With MACE-MPA-0 (machine-learned potential), we obtain for MoMnFeAl(110) surface [F-43m, no. 216] (8.2 Å thick film) a surface energy of 2.18 J m-2.
Calculations on a neutral missing manganese atom in NaCuMnSe2 [Cm, no. 8] (supercell of 30 atoms) with DFT-PBEsol yield an avg. 1NN radial relaxation around the defect (+ outward, − inward) of -0.062 Å and a maximum host-atom displacement of 0.139 Å.
Calculations on a neutral manganese-on-gallium antisite in TaMnGa2 [P4/mmm, no. 123] (supercell of 32 atoms) with DFT-r2SCAN yield an avg. 1NN radial relaxation around the defect (+ outward, − inward) of -0.029 Å and a maximum host-atom displacement of 0.095 Å.
With TASK, we obtain for Cr substituting for Cu (site 1 of 2) in monoclinic Cu2SiS3 [Cc] (8.33% Cr) a total magnetic moment per cell of 5 Bohr magnetons and a largest local magnetic moment (spin contribution) of 3.860 Bohr magnetons.
Calculations on a neutral iron-on-nickel antisite (site 4 of 5) in MoFeNi14 [P4/mmm, no. 123] (32-atom simulation cell, with respect to the elemental phases) with DFT-PBEsol yield a formation energy E_f of 0.13 eV.
With vdW-DF-cx, we obtain for a neutral missing cobalt atom in BaFeCoP2 [I-4m2, no. 119] (supercell of 25 atoms) a D(E) averaged from about 0.4 eV below to about 0.4 eV above E_F of 0.572 states/eV per atom.
With DFT (LDA), we obtain for a thin (001)-oriented layer of CaO2 (around 14 angstroms thick, outermost calcium swapped out for magnesium) a conduction band minimum below the vacuum level of 3.89 eV.
Calculations on Ga2Al2TeSe5 [P1] with DFT-HSE06 yield a formation energy of -0.77 eV per atom.
Calculations on Sn6Te3Se2 [C2/m] with MS0 (remark: doubtful: it includes the strain energy of another functional's geometry) yield a ΔE_mix vs. C2/m Sn6Se5 and C2/m Sn6Te5 of -8.381 meV atom⁻¹.
With HSEsol, we obtain for W [Pm-3n] a D(E) averaged from about 0.4 eV below to about 0.4 eV above E_F of 0.263 states/eV per atom.
Calculations on sulfur-site arsenic (site 1 of 2) in Zn4S2SeTe [Pm, no. 6] (1-in-8 substitution, -2.4% biaxial epitaxial strain on (001), i.e. {10-10} referred to the hexagonal parent cell) with DFT-HSE06 (remark: doubtful: it includes the strain energy of another functional's geometry) yield an energy of substitution of 2.33 eV.
Calculations on MgTaPt2(110) surface [P4/mmm, no. 123] (8.1 Å thick film) with DFT-r2SCAN yield a D(E) averaged from about 0.2 eV below to about 0.2 eV above E_F of 0.596 states/eV per atom.
Calculations on SrRhGa3 [I4mm, no. 107] with PET-MAD-S 1.6 (machine-learned potential) yield a formation energy of -0.60 eV per atom.
Calculations on FeCo4Ni3(11-20) surface [R3m, no. 160] (3.7 Å thick film) with GAM (remark: doubtful) yield a D(E) averaged from about 0.2 eV below to about 0.2 eV above E_F of 1.441 states/eV per atom and a spin polarization near the Fermi level of -82.97 %.
Calculations on Li2SrSe2(11-20) surface [P-3m1, no. 164] (6.4 Å thick film) with DFT-HSE06 yield a nearest-neighbor distance averaged over all atoms of 2.626 Å, a slab thickness d between the centres of the outermost atoms of 4.269 Å and a shortest interatomic distance d_min of 2.489 Å.
Calculations on tellurium-site yttrium in α-TeO2 (1 of 8 replaced) with MS2 (remark: doubtful: it includes the strain energy of another functional's geometry) yield an energy of substitution of -5.65 eV.
With DFT-PBEsol, we obtain for Rh3CuGa4 [P4/mmm] an atomic volume of 13.4 Å^3/atom.
With DFT-r2SCAN, we obtain for aluminum-site cadmium in TiMo5Al2 [P-4m2, no. 115] (1 of 8 replaced) an energy of substitution of 2.37 eV.
With DFT-r2SCAN, we obtain for TaNb2Mo5 [I4/mmm, no. 139] a D(E) averaged from about 0.2 eV below to about 0.2 eV above E_F of 0.513 states/eV per atom.
Calculations on a neutral palladium-on-aluminum antisite in TiPd9Al2 [P4/mmm, no. 123] (48-atom simulation cell, with respect to the elemental phases) with PET-OMAD-S (machine-learned potential) yield a formation energy E_f of 2.63 eV.
With DFT-PBEsol, we obtain for Eu2CoRu3Si4 [C222] a D(E) averaged from about 0.4 eV below to about 0.4 eV above E_F of 1.690 states/eV per atom, a spin polarization near the Fermi level of 70.34 %, a Voigt–Reuss–Hill shear modulus of 76.96 GPa, a Young's modulus (Voigt–Reuss–Hill average) of 192.3 GPa, a maximum phonon frequency at Γ (simulation cell) of 412.6 cm^-1 and a largest local magnetic moment (spin contribution) of 6.629 Bohr magnetons.
Calculations on Cd5HgO6(010) surface [C2/m, no. 12] (5.0 Å thick film) with DFT-r2SCAN yield a work function Φ of 4.59 eV.
With PET-OMat-S (machine-learned potential), we obtain for a neutral missing ruthenium atom (14-fold site) in VRu3Si2 [P4/mmm, no. 123] (24-atom simulation cell, with respect to the elemental phases) a formation energy E_f of 2.22 eV.
With PET-MAD-S 1.6 (machine-learned potential), we obtain for Ag2Al [P2/m, no. 10] an atomic volume of 16.5 Å^3/atom.
With r2SCAN+D4, we obtain for a neutral Sb-on-In antisite in BaIn2Sb [P4mm] (32-atom cell) a D(E) averaged from about 0.4 eV below to about 0.4 eV above E_F of 0.303 states/eV per atom.
Calculations on zinc-site aluminum (site 2 of 2) in MgBe2Zn2S5 [R3m, no. 160] (1 of 6 replaced) with DFT-r2SCAN yield an energy of substitution of 1.47 eV.
With r2SCAN+rVV10, we obtain for a 2D sheet of Pt2Se3Te [P2/m, no. 10] (1L nanosheet) a valence band maximum below the vacuum level of 5.48 eV.
Calculations on a neutral Y vacancy in Mg3Y2Co2 [Cmmm] (35-atom cell, from the pure elements) with DFT-r2SCAN (remark: doubtful: the cells may be in different spin or electronic states, so their differences needn't come from the stated change) yield a formation energy E_f of 1.67 eV.
Calculations on Rh3Cu(11-20) surface [P-6m2, no. 187] (8.0 Å thick film) with r2SCAN+SOC yield a work function Φ of 4.46 eV.
With DFT (LDA), we obtain for the (10-11) surface of Li2BaCd2Ge2 [R-3m] (11.7 Å film) a D(E) averaged from about 0.2 eV below to about 0.2 eV above E_F of 0.240 states/eV per atom.
Calculations on antimony-site bismuth (site 2 of 2) in Ga3PAsSb [Cm, no. 8] (12.5% Bi substitution) with DFT-HSE06 yield a computed largest E_g near the Fermi energy of 0.299 eV and a computed HOMO-LUMO gap of 0.299 eV.
With DFT-HSE06, we obtain for Sc4CdGa11 [Amm2, no. 38] (near configuration) (remark: doubtful: it includes the strain energy of another functional's geometry) a pair interaction energy (negative = attractive) of -0.012 eV.